Calculated properties

We ran LDA on B2 LuIr (Pm-3m) and found that its ΔH_f is -0.92 eV/atom. When it is measured, the formation enthalpy is -171 kJ/mol (298 K, high temperature calorimetry).